Simulation summary

Crystal, Symmetry, Theory, Remark, Energy of mixing from Ga2AlInSe2S2 and Ga2AlInTe2S2 in the P3m1 structure [meV/atom]
monoclinic Ga₄Al₂In₂TeSe₃S₄, "Cm, #8", HSE06+D3(BJ), doubtful: it includes the strain energy of another functional's geometry, 3.250